adsorbed H2O on Rh(211) bearing 1.7 preadsorbed 1,1,1,5,5,5-hexafluoroacetylacetonate (hfac) groups per nm², 1.78 nm² cell, hfac: hexafluoroacetylacetonate by rev-vdW-DF2 (remark: the layer rearranges into a lower form than its reference; the search may have missed a lower arrangement of the layer) → minimum adsorbate–surface O–Rh distance 2.17 Å, length of the longest O-H bond within the adsorbed species 1.00 Å